Simulation summary

compound & space group & theory & result \\
\hline
BaMgO2 & P4/mmm & HISS & V/N 16.4 Å³ per atom \\
strontium manganese nickel germanide SrMnNiGe2 & No. 5 & DFT (r2SCAN) & ρ_calc 6.011 g/cm^3; mean nearest-neighbour distance 2.577 angstrom; unit cell dimension a 6.010 angstrom; b 17.83 angstrom; lattice parameter c 6.134 angstrom; lattice angle β of the conventional cell 119.1 degrees \\